{"formula": "AlB3P2Sb2", "sg": "Cmm2", "xc": "optB88-vdW", "density of states within about 0.4 eV of the Fermi level [states/eV per atom]": 0.040}
{"formula": "Nb2PbBaO6", "sg": "P4/mmm", "xc": "DFT (r2SCAN)", "density of states within about 0.4 eV of the Fermi level [states/eV per atom]": 0.301}
{"formula": "AgZnPt2", "sg": "P4/mmm", "case": "neutral Zn_Pt center, 32-atom host supercell", "xc": "DFT (PBE)", "density of states within about 0.4 eV of the Fermi level [states/eV per atom]": 0.388}
{"formula": "Al2La2I", "sg": "P63/mmc", "case": "neutral Va_I center, 40-atom host supercell", "xc": "DFT (r2SCAN)", "density of states within about 0.4 eV of the Fermi level [states/eV per atom]": 0.488}
{"formula": "Mg2AlIn", "sg": "P2/m", "case": "Zn substituting for Al, 1 in 8", "xc": "r2SCAN+rVV10", "density of states within about 0.4 eV of the Fermi level [states/eV per atom]": 0.369}
{"formula": "ZrTiInC", "sg": "P-6m2", "xc": "revPBE", "density of states within about 0.4 eV of the Fermi level [states/eV per atom]": 0.356}
{"formula": "Al3N2As", "sg": "Imm2", "case": "neutral Va_As center, 30-atom host supercell", "xc": "r2SCAN+SOC", "density of states within about 0.4 eV of the Fermi level [states/eV per atom]": 0.100}
{"formula": "VCrO3", "sg": "R3c", "case": "neutral Va_V center, 40-atom host supercell", "xc": "DFT (r2SCAN)", "density of states within about 0.4 eV of the Fermi level [states/eV per atom]": 0.262, "spin polarisation near the Fermi level [%]": -98.61, "net spin moment of the cell [μB]": 13, "largest spin moment on one atom [μB]": 2.287}
{"formula": "GaAg2Sr", "sg": "R-3m", "case": "Ca_Sr center, 12.5% Ca substitution", "xc": "DFT (PBEsol)", "density of states within about 0.4 eV of the Fermi level [states/eV per atom]": 0.470}
{"formula": "SnSi3Ge4", "sg": "P3m1", "case": "neutral Va_Ge center (site 4 of 4), 32-atom host supercell", "xc": "DFT (PBE)", "density of states within about 0.4 eV of the Fermi level [states/eV per atom]": 0.197}
{"formula": "CSi5", "sg": "P3m1", "case": "neutral Va_Si center (site 5 of 5), 24-atom host supercell", "xc": "GFN1-xTB (tight binding)", "density of states within about 0.4 eV of the Fermi level [states/eV per atom]": 0.342}
{"formula": "CoNi3Si2", "sg": "Pmc21", "case": "Sb substituting for Si (next to 4 Co and 6 Ni), 1 in 8", "xc": "DFT (r2SCAN)", "density of states within about 0.4 eV of the Fermi level [states/eV per atom]": 0.480}
{"formula": "Sn3Ag12Sb", "sg": "Pmm2", "case": "neutral Va_Sn center (site 1 of 3), 32-atom host supercell", "xc": "r2SCAN+D3(BJ)", "density of states within about 0.4 eV of the Fermi level [states/eV per atom]": 0.274}
{"formula": "PtRhO4", "sg": "P3m1", "case": "N_O center (site 2 of 4), 1 in every 16 substituted", "xc": "PBE+D3(BJ)", "remark": "doubtful", "density of states within about 0.4 eV of the Fermi level [states/eV per atom]": 0.514}
{"formula": "NbS", "sg": "P-3m1", "case": "neutral Va_S center, 36-atom host supercell", "xc": "DFT (r2SCAN)", "density of states within about 0.4 eV of the Fermi level [states/eV per atom]": 0.601}
{"formula": "1T-TaS2", "sg": "P-3m1", "case": "Bi_Ta center, 25% Bi substitution", "xc": "vdW-DF-cx", "density of states within about 0.4 eV of the Fermi level [states/eV per atom]": 0.337}
{"formula": "Heusler FeCo2Si", "xc": "LDA (VWN)", "remark": "doubtful", "density of states within about 0.4 eV of the Fermi level [states/eV per atom]": 0.870, "spin polarisation near the Fermi level [%]": -50.04}
{"formula": "Pd2GeSi", "sg": "Pmc21", "xc": "DFT (r2SCAN)", "density of states within about 0.4 eV of the Fermi level [states/eV per atom]": 0.261}
{"formula": "SbNbS4", "sg": "P-6m2", "case": "Mo_Nb center, 1 in every 4 substituted", "xc": "PBE+D3(BJ)", "density of states within about 0.4 eV of the Fermi level [states/eV per atom]": 0.486}
{"formula": "AlGaSb2", "sg": "Cm", "xc": "rev-vdW-DF2", "remark": "doubtful: the cells may differ in a second way, such as a distortion that only some of them made, so their differences needn't come from the stated change", "density of states within about 0.4 eV of the Fermi level [states/eV per atom]": 0.382}
{"formula": "WTaS2Se2", "sg": "P3m1", "case": "Cl_S center (next to 3 W), 1 in every 8 substituted", "xc": "r2SCAN+rVV10", "density of states within about 0.4 eV of the Fermi level [states/eV per atom]": 0.367}
{"formula": "NbW3Se8", "sg": "P-6m2", "case": "I substituting for Se (site 2 of 4), 1 in 24", "xc": "optB88-vdW", "density of states within about 0.4 eV of the Fermi level [states/eV per atom]": 0.291}
{"formula": "W3Hf3C5", "sg": "Cm", "xc": "LAK", "density of states within about 0.4 eV of the Fermi level [states/eV per atom]": 0.342}
{"formula": "Ru3Pt", "sg": "Imm2", "case": "neutral Ru vacancy (next to 3 Pt and 9 Ru), 36-atom cell", "xc": "DFT (r2SCAN)", "density of states within about 0.4 eV of the Fermi level [states/eV per atom]": 1.062}